Relaxed structures from a DFT study of a Si vacancy near the interface of pseudomorphic Ge on Si(001)

They can include metastable forms and reference structures, such as a clean host or a free molecule. Learned potentials proposed many of the starting structures, and made any amorphous part.

A periodic cell (Ge120Si119, charge -2), relaxed in HSE06:
239
Lattice="12.174 0 0 0 12.174 0 0 0 33.8162" pbc="T T T"
Ge 7.909 0.631 0.679
Ge 11.559 1.847 0.679
Ge 3.034 3.065 0.681
Ge 6.687 4.28 0.68
Ge 10.338 5.499 0.679
Ge 1.814 6.717 0.68
Ge 5.47 7.932 0.684
Ge 9.124 9.15 0.683
Ge 0.602 10.367 0.683
Ge 4.255 11.584 0.684
Ge 12.167 0.018 2.152
Ge 3.645 1.235 2.152
Ge 7.297 2.452 2.152
Ge 10.948 3.67 2.151
Ge 2.425 4.888 2.152
Ge 6.08 6.103 2.154
Ge 9.733 7.321 2.154
Ge 1.211 8.539 2.155
Ge 4.864 9.755 2.155
Ge 8.517 10.975 2.152
Ge 1.823 0.616 3.619
Ge 5.475 1.833 3.619
Ge 9.126 3.05 3.619
Ge 0.603 4.269 3.618
Ge 4.256 5.485 3.618
Ge 7.91 6.703 3.619
Ge 11.562 7.92 3.621
Ge 3.041 9.137 3.621
Ge 6.694 10.355 3.619
Ge 10.345 11.573 3.619
Ge 6.083 0.003 5.088
Ge 9.735 1.221 5.088
Ge 1.214 2.44 5.086
Ge 4.867 3.657 5.086
Ge 8.519 4.874 5.087
Ge 12.173 6.091 5.089
Ge 3.652 7.308 5.088
Ge 7.303 8.526 5.088
Ge 10.954 9.744 5.088
Ge 2.432 10.961 5.088
Ge 7.912 0.601 6.556
Ge 11.565 1.821 6.553
Ge 3.044 3.038 6.553
Ge 6.696 4.256 6.555
Ge 10.348 5.474 6.555
Ge 1.83 6.689 6.556
Ge 5.481 7.907 6.557
Ge 9.132 9.125 6.556
Ge 0.61 10.341 6.556
Ge 4.261 11.558 6.556
Ge 3.652 1.209 8.022
Ge 7.305 2.426 8.023
Ge 10.959 3.645 8.022
Ge 2.442 4.86 8.026
Ge 6.091 6.078 8.027
Ge 9.742 7.296 8.026
Ge 1.221 8.511 8.025
Ge 4.87 9.729 8.027
Ge 8.52 10.945 8.027
Ge 0 12.166 8.022
Ge 1.83 0.59 9.489
Ge 5.481 1.808 9.491
Ge 9.135 3.026 9.489
Ge 0.615 4.243 9.488
Ge 4.272 5.456 9.498
Ge 7.92 6.679 9.495
Ge 11.573 7.892 9.493
Ge 3.049 9.108 9.497
Ge 6.697 10.326 9.498
Ge 10.351 11.549 9.489
Ge 9.744 1.199 10.958
Ge 1.224 2.416 10.956
Ge 4.884 3.627 10.97
Ge 8.532 4.848 10.962
Ge 0.011 6.062 10.963
Ge 3.658 7.277 10.968
Ge 7.303 8.495 10.97
Ge 10.964 9.72 10.954
Ge 2.439 10.936 10.959
Ge 6.088 12.155 10.96
Ge 7.918 0.587 12.424
Ge 11.575 1.796 12.424
Ge 3.051 3.012 12.427
Ge 6.719 4.227 12.439
Ge 10.364 5.44 12.43
Ge 1.836 6.658 12.439
Ge 5.482 7.867 12.444
Ge 9.142 9.106 12.421
Ge 0.616 10.32 12.426
Ge 4.267 11.534 12.428
Ge 3.658 1.186 13.895
Ge 7.339 2.404 13.916
Ge 10.976 3.612 13.906
Ge 2.441 4.824 13.91
Ge 6.084 6.03 13.92
Ge 9.749 7.272 13.88
Ge 1.226 8.491 13.893
Ge 4.872 9.703 13.896
Ge 8.533 10.934 13.883
Ge 0.016 12.147 13.895
Ge 5.489 1.803 15.35
Ge 7.932 6.655 15.349
Ge 6.709 10.318 15.342
Ge 1.841 0.566 15.37
Ge 9.18 2.982 15.398
Ge 0.627 4.191 15.388
Ge 4.259 5.397 15.398
Ge 11.571 7.874 15.35
Ge 3.047 9.097 15.366
Ge 10.357 11.539 15.35
Ge 8.54 4.832 16.823
Ge 0.009 6.043 16.814
Ge 3.651 7.254 16.824
Ge 7.312 8.486 16.805
Ge 10.966 9.709 16.805
Ge 2.448 10.919 16.848
Ge 6.101 12.15 16.799
Ge 9.828 1.159 16.893
Ge 1.243 2.366 16.882
Ge 4.838 3.554 16.895
Si 7.925 0.588 18.207
Si 6.702 4.235 18.216
Si 10.375 5.419 18.235
Si 1.831 6.622 18.232
Si 5.484 7.89 18.209
Si 9.137 9.104 18.208
Si 0.597 10.306 18.232
Si 4.292 11.56 18.227
Si 11.679 1.676 18.366
Si 3.046 2.862 18.368
Si 1.248 8.48 19.549
Si 4.847 9.713 19.543
Si 7.321 2.421 19.56
Si 11.012 3.583 19.59
Si 2.44 4.788 19.587
Si 6.084 6.07 19.557
Si 9.758 7.274 19.561
Si 8.513 10.937 19.556
Si 3.57 0.983 19.802
Si 0.21 12.022 19.8
Si 5.475 1.842 20.891
Si 9.148 3.025 20.915
Si 4.229 5.552 20.916
Si 7.909 6.702 20.905
Si 11.589 7.881 20.91
Si 2.938 9.426 20.893
Si 6.664 10.373 20.898
Si 10.355 11.529 20.888
Si 0.671 4.09 20.98
Si 2.131 11.861 21.594
Si 4.841 3.689 22.25
Si 0.028 6.018 22.245
Si 3.587 7.478 22.183
Si 7.284 8.547 22.245
Si 6.076 0.043 22.27
Si 9.768 1.198 22.262
Si 1.321 2.139 22.268
Si 8.522 4.871 22.253
Si 10.956 9.73 22.268
Si 0.683 10.582 23.37
Si 4.055 11.718 23.37
Si 7.917 0.635 23.601
Si 11.584 1.86 23.616
Si 3.008 3.088 23.61
Si 6.673 4.296 23.596
Si 10.346 5.502 23.602
Si 1.817 6.78 23.574
Si 5.421 7.986 23.57
Si 9.111 9.152 23.599
Si 1.209 8.699 24.807
Si 4.76 9.888 24.808
Si 12.142 0.017 24.94
Si 3.658 1.265 24.935
Si 2.425 4.946 24.931
Si 6.057 6.15 24.927
Si 9.729 7.338 24.948
Si 7.294 2.468 24.953
Si 10.945 3.683 24.956
Si 8.505 10.985 24.956
Si 11.586 8.011 26.23
Si 3.015 9.204 26.238
Si 6.613 10.409 26.231
Si 1.811 0.653 26.276
Si 5.465 1.864 26.308
Si 9.117 3.085 26.31
Si 0.603 4.318 26.292
Si 4.247 5.529 26.299
Si 7.888 6.741 26.291
Si 10.33 11.598 26.312
Si 1.208 2.478 27.643
Si 12.17 6.169 27.615
Si 3.63 7.376 27.621
Si 7.255 8.585 27.615
Si 2.417 11.004 27.639
Si 6.072 0.036 27.654
Si 9.722 1.254 27.663
Si 4.858 3.698 27.655
Si 8.499 4.916 27.656
Si 10.941 9.775 27.654
Si 7.897 0.64 29.017
Si 11.557 1.869 29.008
Si 3.03 3.082 29.01
Si 6.68 4.301 29.02
Si 10.343 5.539 28.987
Si 1.816 6.749 28.994
Si 5.453 7.96 28.998
Si 9.096 9.171 28.989
Si 0.598 10.387 29.007
Si 4.242 11.601 29.009
Si 12.164 0.038 30.369
Si 3.64 1.253 30.37
Si 7.289 2.469 30.374
Si 10.947 3.704 30.354
Si 2.421 4.915 30.359
Si 6.066 6.132 30.366
Si 9.713 7.347 30.358
Si 1.205 8.562 30.369
Si 4.855 9.777 30.372
Si 8.51 10.988 30.372
Si 1.816 0.639 31.733
Si 5.466 1.855 31.736
Si 9.124 3.079 31.723
Si 0.598 4.298 31.724
Si 4.245 5.512 31.73
Si 7.897 6.728 31.729
Si 11.547 7.947 31.723
Si 3.032 9.16 31.734
Si 6.685 10.376 31.733
Si 10.34 11.595 31.73
Si 6.078 0.027 33.091
Si 9.732 1.249 33.083
Si 1.207 2.467 33.084
Si 4.856 3.682 33.087
Si 8.508 4.898 33.085
Si 12.158 6.119 33.083
Si 3.64 7.332 33.091
Si 7.294 8.549 33.091
Si 10.948 9.767 33.089
Si 2.426 10.985 33.091

A periodic cell (Ge120Si119, charge -3, net moment 1 μB), relaxed in HSE06:
239
Lattice="12.174 0 0 0 12.174 0 0 0 33.8162" pbc="T T T"
Ge 7.919 0.59 0.681
Ge 11.572 1.808 0.682
Ge 3.055 3.023 0.679
Ge 6.705 4.242 0.678
Ge 10.356 5.46 0.679
Ge 1.834 6.675 0.68
Ge 5.483 7.892 0.678
Ge 9.133 9.109 0.678
Ge 0.614 10.33 0.683
Ge 4.266 11.547 0.682
Ge 3.656 1.201 2.156
Ge 7.308 2.419 2.154
Ge 10.961 3.637 2.154
Ge 2.441 4.852 2.153
Ge 6.093 6.07 2.152
Ge 9.744 7.288 2.152
Ge 1.222 8.504 2.153
Ge 4.873 9.721 2.152
Ge 8.524 10.938 2.153
Ge 0.003 12.158 2.156
Ge 1.826 0.604 3.621
Ge 5.479 1.821 3.621
Ge 9.131 3.038 3.619
Ge 0.61 4.256 3.618
Ge 4.263 5.473 3.618
Ge 7.915 6.691 3.619
Ge 11.566 7.908 3.619
Ge 3.044 9.125 3.619
Ge 6.695 10.342 3.619
Ge 10.347 11.559 3.619
Ge 9.737 1.214 5.088
Ge 1.215 2.432 5.088
Ge 4.868 3.649 5.088
Ge 8.521 4.866 5.087
Ge -0.001 6.084 5.086
Ge 3.652 7.3 5.086
Ge 7.305 8.519 5.088
Ge 10.957 9.737 5.087
Ge 2.434 10.954 5.088
Ge 6.086 12.171 5.088
Ge 7.909 0.616 6.557
Ge 11.56 1.834 6.558
Ge 3.037 3.052 6.556
Ge 6.692 4.267 6.555
Ge 10.344 5.485 6.556
Ge 1.822 6.703 6.554
Ge 5.475 7.919 6.554
Ge 9.128 9.14 6.557
Ge 0.605 10.357 6.557
Ge 4.256 11.574 6.557
Ge 12.17 0.011 8.027
Ge 3.645 1.229 8.026
Ge 7.297 2.444 8.026
Ge 10.949 3.662 8.027
Ge 2.424 4.88 8.026
Ge 6.081 6.095 8.023
Ge 9.735 7.314 8.024
Ge 1.213 8.531 8.023
Ge 4.866 9.748 8.022
Ge 8.52 10.969 8.027
Ge 1.817 0.633 9.497
Ge 5.467 1.848 9.494
Ge 9.12 3.062 9.495
Ge 0.595 4.285 9.498
Ge 4.25 5.497 9.489
Ge 7.905 6.714 9.489
Ge 11.559 7.933 9.491
Ge 3.036 9.151 9.49
Ge 6.689 10.366 9.489
Ge 10.343 11.589 9.499
Ge 6.075 0.02 10.955
Ge 9.736 1.246 10.971
Ge 1.208 2.464 10.968
Ge 4.855 3.678 10.963
Ge 8.507 4.892 10.962
Ge 12.156 6.113 10.97
Ge 3.642 7.325 10.957
Ge 7.295 8.541 10.959
Ge 10.951 9.759 10.961
Ge 2.426 10.979 10.959
Ge 7.899 0.634 12.422
Ge 11.558 1.873 12.446
Ge 3.031 3.082 12.44
Ge 6.676 4.3 12.431
Ge 10.322 5.514 12.439
Ge 1.815 6.728 12.427
Ge 5.465 7.944 12.425
Ge 9.122 9.153 12.425
Ge 0.6 10.38 12.429
Ge 4.25 11.594 12.427
Ge 12.169 0.037 13.897
Ge 3.64 1.248 13.894
Ge 7.291 2.467 13.88
Ge 10.956 3.71 13.92
Ge 2.426 4.917 13.911
Ge 6.064 6.128 13.905
Ge 9.702 7.336 13.916
Ge 1.209 8.554 13.896
Ge 4.851 9.767 13.895
Ge 8.508 10.98 13.884
Ge 9.109 3.084 15.348
Ge 10.332 11.595 15.344
Ge 1.82 0.644 15.367
Ge 5.469 1.866 15.352
Ge 0.608 4.342 15.398
Ge 4.24 5.549 15.388
Ge 7.862 6.757 15.397
Ge 11.552 7.937 15.35
Ge 3.026 9.174 15.371
Ge 6.684 10.375 15.351
Ge 6.074 0.029 16.807
Ge 9.729 1.254 16.806
Ge 1.215 2.486 16.826
Ge 4.857 3.698 16.815
Ge 8.5 4.907 16.823
Ge 10.941 9.763 16.801
Ge 2.419 10.995 16.849
Ge 0.028 6.186 16.895
Ge 3.624 7.374 16.883
Ge 7.215 8.579 16.892
Si 7.905 0.636 18.209
Si 11.556 1.851 18.209
Si 3.037 3.119 18.233
Si 6.666 4.32 18.236
Si 10.339 5.505 18.216
Si 9.116 9.152 18.207
Si 0.576 10.354 18.23
Si 4.269 11.607 18.235
Si 1.821 6.878 18.368
Si 5.364 8.065 18.365
Si 0.022 0.029 19.544
Si 3.616 1.26 19.55
Si 7.284 2.466 19.561
Si 10.958 3.67 19.557
Si 2.427 4.953 19.587
Si 6.029 6.158 19.589
Si 9.721 7.319 19.559
Si 8.529 10.977 19.555
Si 1.299 8.756 19.803
Si 4.658 9.888 19.8
Si 1.93 0.315 20.897
Si 5.452 1.859 20.91
Si 9.133 3.038 20.905
Si 0.638 4.19 20.916
Si 7.894 6.715 20.915
Si 11.566 7.898 20.891
Si 6.688 10.385 20.887
Si 10.379 11.541 20.897
Si 4.197 5.65 20.979
Si 2.738 10.049 21.605
Si 9.759 1.193 22.245
Si 1.281 2.264 22.18
Si 4.841 3.722 22.245
Si 0.026 6.052 22.249
Si 6.087 0.01 22.267
Si 8.52 4.869 22.253
Si 3.548 7.598 22.27
Si 7.275 8.542 22.262
Si 10.966 9.697 22.269
Si 0.814 10.194 23.37
Si 4.188 11.329 23.369
Si 7.932 0.588 23.599
Si 11.623 1.753 23.569
Si 3.051 2.959 23.572
Si 6.697 4.237 23.602
Si 10.369 5.443 23.596
Si 1.86 6.651 23.61
Si 5.46 7.88 23.617
Si 9.126 9.105 23.601
Si 3.659 1.039 24.804
Si 0.11 12.025 24.807
Si 7.315 2.401 24.947
Si 10.987 3.589 24.926
Si 2.444 4.793 24.93
Si 1.211 8.473 24.936
Si 4.903 9.722 24.942
Si 6.098 6.056 24.955
Si 9.749 7.271 24.952
Si 8.538 10.928 24.955
Si 1.855 0.535 26.236
Si 5.457 1.727 26.228
Si 10.431 11.504 26.23
Si 9.155 2.999 26.291
Si 0.623 4.21 26.298
Si 4.266 5.421 26.292
Si 7.927 6.654 26.309
Si 11.578 7.874 26.309
Si 3.059 9.086 26.276
Si 6.715 10.315 26.313
Si 9.789 1.153 27.614
Si 1.24 2.362 27.619
Si 4.873 3.569 27.613
Si 3.661 7.261 27.642
Si 2.453 10.909 27.638
Si 8.545 4.822 27.656
Si 0.011 6.04 27.655
Si 7.321 8.484 27.663
Si 10.972 9.703 27.653
Si 6.103 12.138 27.654
Si 7.948 0.569 28.988
Si 11.591 1.779 28.996
Si 3.054 2.99 28.992
Si 6.701 4.199 28.985
Si 10.363 5.437 29.02
Si 1.839 6.657 29.009
Si 5.486 7.87 29.007
Si 9.147 9.099 29.016
Si 0.628 10.313 29.007
Si 4.272 11.526 29.006
Si 3.664 1.177 30.369
Si 7.33 2.392 30.358
Si 10.976 3.606 30.366
Si 2.448 4.823 30.359
Si 6.096 6.034 30.354
Si 9.754 7.27 30.373
Si 1.229 8.486 30.37
Si 4.879 9.7 30.368
Si 8.533 10.925 30.371
Si 0.014 12.136 30.371
Si 1.837 0.579 31.734
Si 5.496 1.792 31.723
Si 9.146 3.012 31.729
Si 0.623 4.227 31.729
Si 4.271 5.441 31.724
Si 7.919 6.66 31.722
Si 11.577 7.885 31.736
Si 3.053 9.1 31.733
Si 6.703 10.319 31.73
Si 10.358 11.537 31.733
Si 9.748 1.19 33.089
Si 1.229 2.406 33.09
Si 4.884 3.62 33.081
Si 8.534 4.841 33.083
Si 0.012 6.056 33.085
Si 3.662 7.271 33.082
Si 7.311 8.49 33.081
Si 10.964 9.712 33.089
Si 2.443 10.928 33.089
Si 6.095 12.146 33.087

A periodic cell (Ge120Si119, charge -2), relaxed in HSE06:
239
Lattice="12.174 0 0 0 12.174 0 0 0 33.8162" pbc="T T T"
Ge 7.893 0.6 0.684
Ge 11.543 1.817 0.679
Ge 3.026 3.038 0.684
Ge 6.677 4.254 0.683
Ge 10.328 5.469 0.678
Ge 1.803 6.691 0.675
Ge 5.458 7.908 0.682
Ge 9.106 9.118 0.675
Ge 0.584 10.34 0.677
Ge 4.241 11.559 0.684
Ge 9.728 7.298 2.149
Ge 1.205 8.519 2.15
Ge 3.643 1.215 2.155
Ge 7.295 2.431 2.154
Ge 10.946 3.647 2.151
Ge 2.422 4.869 2.15
Ge 6.076 6.085 2.153
Ge 4.859 9.736 2.154
Ge 8.51 10.948 2.15
Ge 12.161 12.168 2.151
Ge 1.817 0.606 3.617
Ge 5.471 1.825 3.62
Ge 9.123 3.041 3.619
Ge 0.601 4.258 3.617
Ge 4.251 5.478 3.618
Ge 7.906 6.694 3.619
Ge 11.556 7.909 3.616
Ge 3.034 9.128 3.617
Ge 6.688 10.346 3.62
Ge 10.338 11.56 3.617
Ge 6.089 0.002 5.089
Ge 9.741 1.217 5.085
Ge 1.219 2.435 5.086
Ge 4.871 3.655 5.087
Ge 8.523 4.87 5.087
Ge 0.001 6.087 5.086
Ge 3.653 7.306 5.087
Ge 7.306 8.523 5.088
Ge 10.957 9.738 5.086
Ge 2.436 10.958 5.087
Ge 7.918 0.613 6.556
Ge 11.569 1.828 6.553
Ge 3.048 3.045 6.554
Ge 6.7 4.264 6.556
Ge 10.352 5.481 6.554
Ge 1.83 6.696 6.555
Ge 5.482 7.916 6.555
Ge 9.135 9.134 6.556
Ge 0.612 10.349 6.553
Ge 4.265 11.568 6.555
Ge 0.014 0.006 8.021
Ge 3.667 1.223 8.025
Ge 7.319 2.442 8.025
Ge 10.97 3.657 8.023
Ge 2.45 4.873 8.024
Ge 6.1 6.093 8.025
Ge 9.752 7.31 8.023
Ge 1.23 8.527 8.021
Ge 4.885 9.745 8.024
Ge 8.537 10.966 8.025
Ge 1.842 0.615 9.49
Ge 5.496 1.832 9.494
Ge 9.148 3.053 9.494
Ge 0.625 4.267 9.49
Ge 4.279 5.482 9.494
Ge 7.929 6.704 9.493
Ge 11.58 7.92 9.49
Ge 3.059 9.136 9.488
Ge 6.714 10.357 9.492
Ge 10.366 11.578 9.493
Ge 6.117 0.011 10.964
Ge 9.77 1.234 10.967
Ge 1.242 2.443 10.959
Ge 4.899 3.66 10.966
Ge 8.547 4.882 10.963
Ge 0.025 6.097 10.957
Ge 3.675 7.313 10.957
Ge 7.332 8.535 10.962
Ge 10.981 9.751 10.957
Ge 2.461 10.966 10.957
Ge 7.948 0.62 12.434
Ge 11.598 1.846 12.438
Ge 3.07 3.052 12.428
Ge 6.73 4.267 12.436
Ge 10.376 5.494 12.429
Ge 1.852 6.707 12.425
Ge 5.504 7.926 12.421
Ge 9.162 9.146 12.43
Ge 0.636 10.36 12.423
Ge 4.289 11.576 12.425
Ge 0.038 0.013 13.895
Ge 3.69 1.229 13.896
Ge 7.357 2.445 13.911
Ge 10.999 3.682 13.908
Ge 2.464 4.882 13.892
Ge 6.119 6.104 13.889
Ge 9.785 7.326 13.898
Ge 1.254 8.538 13.892
Ge 4.904 9.752 13.893
Ge 8.566 10.972 13.906
Ge 4.291 5.495 15.35
Ge 7.952 6.713 15.346
Ge 1.865 0.62 15.36
Ge 5.521 1.835 15.36
Ge 9.193 3.047 15.383
Ge 0.647 4.302 15.382
Ge 11.612 7.939 15.371
Ge 3.078 9.152 15.36
Ge 6.733 10.362 15.358
Ge 10.401 11.576 15.375
Ge 6.129 0.01 16.835
Ge 1.25 2.452 16.82
Ge 4.907 3.671 16.814
Ge 8.567 4.895 16.818
Ge 3.688 7.321 16.822
Ge 7.351 8.534 16.822
Ge 2.484 10.977 16.84
Ge 9.824 1.221 16.866
Ge 0.068 6.143 16.869
Ge 11.031 9.763 16.859
Si 7.97 0.614 18.233
Si 3.074 3.064 18.211
Si 6.738 4.277 18.215
Si 10.392 5.506 18.231
Si 5.516 7.927 18.216
Si 9.181 9.146 18.226
Si 11.666 1.806 18.297
Si 1.892 6.787 18.299
Si 0.685 10.38 18.291
Si 4.306 11.584 18.252
Si 3.664 1.252 19.581
Si 7.335 2.447 19.566
Si 10.991 3.665 19.571
Si 2.464 4.89 19.565
Si 6.123 6.099 19.568
Si 9.804 7.337 19.594
Si 4.917 9.734 19.586
Si 8.599 10.967 19.59
Si 0.18 0.011 19.716
Si 1.37 8.639 19.72
Si 5.51 1.809 20.905
Si 9.155 3.045 20.918
Si 0.629 4.284 20.921
Si 4.288 5.476 20.92
Si 7.951 6.719 20.925
Si 6.741 10.381 20.911
Si 10.435 11.574 20.947
Si 11.64 7.974 20.953
Si 2.061 0.531 21.156
Si 3.201 9.346 21.161
Si 1.207 2.437 22.248
Si 9.672 1.19 22.275
Si 4.851 3.626 22.259
Si 8.524 4.869 22.267
Si 0.025 6.11 22.277
Si 3.696 7.318 22.253
Si 7.343 8.55 22.275
Si 11.134 9.808 22.343
Si 5.793 12.07 22.252
Si 3.361 11.266 22.948
Si 7.742 0.544 23.54
Si 11.534 1.802 23.608
Si 3.006 3.035 23.629
Si 6.678 4.243 23.605
Si 10.353 5.482 23.615
Si 1.852 6.727 23.624
Si 5.495 7.915 23.634
Si 9.204 9.162 23.607
Si 0.91 10.456 23.63
Si 3.505 1.012 24.727
Si 4.645 9.82 24.731
Si 7.237 2.379 24.929
Si 8.443 10.951 24.935
Si 10.927 3.633 24.957
Si 2.415 4.877 24.963
Si 6.075 6.069 24.962
Si 9.722 7.307 24.965
Si 1.192 8.544 24.977
Si 12.136 12.144 24.971
Si 5.337 1.717 26.167
Si 6.526 10.341 26.169
Si 1.786 0.617 26.295
Si 9.074 3.014 26.287
Si 0.581 4.253 26.313
Si 4.239 5.463 26.317
Si 7.887 6.687 26.311
Si 11.543 7.905 26.316
Si 3.037 9.102 26.301
Si 10.278 11.559 26.291
Si 4.816 3.571 27.591
Si 7.215 8.545 27.593
Si 2.399 10.944 27.637
Si 6.022 12.148 27.599
Si 9.697 1.206 27.66
Si 1.189 2.425 27.669
Si 8.486 4.846 27.654
Si 12.141 6.076 27.671
Si 3.628 7.29 27.674
Si 10.907 9.737 27.653
Si 7.85 0.59 28.982
Si 11.528 1.817 29.016
Si 3.016 3.031 29.015
Si 6.64 4.214 28.974
Si 10.311 5.458 29.018
Si 1.798 6.682 29.024
Si 5.451 7.9 29.016
Si 9.058 9.129 28.976
Si 0.574 10.342 29.003
Si 4.222 11.551 28.999
Si 6.056 6.055 30.35
Si 9.688 7.302 30.348
Si 3.625 1.202 30.37
Si 7.266 2.414 30.359
Si 10.926 3.639 30.381
Si 2.412 4.857 30.378
Si 1.183 8.517 30.369
Si 4.839 9.732 30.369
Si 8.477 10.95 30.355
Si 12.144 12.164 30.371
Si 1.799 0.6 31.733
Si 5.449 1.814 31.733
Si 9.094 3.026 31.727
Si 0.584 4.248 31.736
Si 4.239 5.47 31.733
Si 7.879 6.672 31.72
Si 11.523 7.907 31.717
Si 3.014 9.124 31.731
Si 6.664 10.338 31.731
Si 10.311 11.555 31.721
Si 9.713 1.206 33.085
Si 1.197 2.425 33.093
Si 4.85 3.644 33.09
Si 8.499 4.857 33.086
Si 12.146 6.084 33.08
Si 3.632 7.299 33.087
Si 7.278 8.506 33.079
Si 10.927 9.732 33.081
Si 2.412 10.95 33.09
Si 6.065 12.165 33.091
